{"formula": "monoclinic BeB₂O₄", "sg": "P2₁/m", "xc": "PBE", "ρ [g/cm³]": 3.07, "cohesive energy of the solid [eV atom⁻¹]": 6.56}
{"formula": "HgPdCl6", "sg": "R-3", "xc": "r²SCAN+rVV10", "magnetic moment [μ_B/atom]": 0.00}